Simulation summary

We ran DFT (r2SCAN) on TaAg3 [P-6m2] (remark: doubtful) and found that its ρ × λ parallel to the c axis is 27.70 10⁻¹⁶ Ω m².
We ran DFT (r2SCAN) on RbScTe2 [R-3m] and found that its ⟨ε∞⟩ is 6.883 and its mean long-wavelength refractive index is 2.624.